Calculated properties

rev-vdW-DF2 gives a single Bi adatom on monolayer h-BN (unreacted with the surface) (remark: the same calculation in r2SCAN+rVV10 missed its lab check) an energy released on adsorbing a free atom from vacuum (positive if exothermic) of 0.18 eV. DD-PBE0 on HSE06 geometries predicts that the V_O-B_Si complex in sinoite (disilicon dinitride oxide) (charge 0, spin 1/2, about C1 symmetry, nucleus: N with 3 Si at 1.72 to 1.74 Å, 1.74 Å from the atom with the most spin) has an isotropic ¹⁴N hfcc of 27.4 MHz, a ¹⁴N anisotropic hyperfine constant b (A∥ = a + 2b) of 4.40 MHz, a ¹⁴N NQCC of -2.06 MHz and a net spin within the atom's Voronoi cell of 0.086 electrons. r²SCAN+rVV10 gives GeH4 on the clean rutile SnO2(110) surface (molecular adsorption, coverage 0.78 nm⁻²) (remark: not checked against measurements; depends on the slab's thickness; at best metastable, as a reacted form is lower in r2SCAN+rVV10) an adsorption energy, negative when adsorption is favourable of -0.66 eV. r2SCAN predicts that Ti-for-Si substitution at the (131) twin interface in TiSi2 with the C54 structure (substituting for Si 1.4 Å from the boundary plane, one antisite atom per 0.73 nm², with a the shortest axis and c the longest) (remark: not checked against measurements) has an E_seg vs. substitutional solute in bulk TiSi2 (E_seg < 0: segregation favored) of -0.38 eV. HSE06 predicts that LiRuIn2 [Fm-3m] (structure optimized with r2SCAN) has a ρ₀ × λ, isotropic constant electron mean free path of 9.73 ×10⁻¹⁶ Ω m². r²SCAN+rVV10 gives wurtzite ZnS with Mg on 8.33% of the cation sites (stress-free, one quasi-random Zn44Mg4S48 cell) a cell volume divided by the number of cation sites of 39.24 Å3, an axial ratio c/a of 1.640 and a mean wurtzite internal parameter u of 0.3744. transition-state theory on r²SCAN+rVV10 gives the reaction Ru(EtCp)2 → C14H17Ru* + H* (by C-H scission; Ru(EtCp)2 = bis(ethylcyclopentadienyl)ruthenium) at a full inhibitor layer of aniline (bound by aniline → C6H6N* + ½ H2; 2.0 per nm²) on bare Co(0001) slab (supercell area 1.47 nm², p_gas = 10 Pa) (remark: not checked against measurements; the inhibitors move aside, over an unknown barrier; with estimated vibrations) an Arrhenius parameter E_a for the rate constant from the adsorbed state at 250 °C of 1.17 eV, a log₁₀ of the Arrhenius prefactor for the surface reaction starting from the adsorbed state, in s⁻¹, at 250 °C of 13.1, a log10 of the rate constant from the adsorbed state in s⁻¹ at 250 °C of 1.8, a log10 of the backward rate constant (s⁻¹) at 250 °C of -0.9 and a log10 of the reactive sticking coefficient at 250 °C of -9.1. transition-state theory on rev-vdW-DF2//r²SCAN+rVV10 (no better than guessing on published processes) predicts that the initial uptake of HfCl4 after the inhibitor bis(dimethylamino)dimethylsilane (100 Pa; a full layer wherever it stays) on uncovered Cu(111) compared with hydroxyl-covered monoclinic ZrO2(-111), bridging OH density 4.5 nm⁻² (precursor pressure of 10 Pa) (remark: this method missed its lab check on sticking probabilities; first steps on ideal surfaces, not a film's selectivity; the limits are for a further step that takes 1 s or no time; this approach missed its lab check on selectivity; uptake on ZrO2 is rough) has a lower limit of log10 of the uptake-rate ratio Cu(111)/ZrO2 at 150 °C of 26.5 and a log10(uptake rate on Cu(111) / uptake rate on ZrO2) at 150 °C, upper limit of 35.3. PBEsol on r²SCAN geometries gives an extra Zn atom in amorphous SiOₓ with x = 1.75 (charge 0, mean over cells' lowest sites) (remark: not checked against measurements; the glass is a bond-switching model) an E_sol vs. bulk Zn of 1.52 eV and a solution energy relative to a free Zn atom of -0.06 eV. ωB97M-V//ωB97X-D3(BJ) gives gaseous Al(vinyl)Cl2 (name: dichloro(vinyl)aluminium) a cation relaxation energy (E_relaxed − E_neutral geometry) of -0.86 eV. r²SCAN+rVV10 gives the etch step (*Ge)2(*SiH)Ge(OH) + H2O(g) → (*Ge)(*SiH)Ge(OH)2 + *GeH (H2O breaking the Ge-Ge back bond) on (2×1) Si0.5Ge0.5(100) with one hydrogen atom chemisorbed on each atom of the surface dimers (1.22 nm² surface cell) (remark: one random arrangement of the alloy) a r(Ge–O) (newly formed bond, product) of 1.80 Å and a r(Ge–H) (newly formed bond, product) of 1.53 Å. r2SCAN predicts that the In_Ag–Zn_Ag defect pair in Ag (metallic silver) [Fm-3m] (108-site supercell, pair separation 4.13 Å, lattice-site separation 4.11 Å, 4 common host neighbors) has a nearest Zn–Ag separation of 2.87 Å and an offset Δr(Zn) from the lattice site of 0.02 Å.